Calculated properties

Compound & Space group & Method & Density [g/cm³] & Cohesive energy [eV/atom] \\
\hline
Mg(N3)2 & C2/m & r2SCAN+rVV10 & 2.04 & 4.33 \\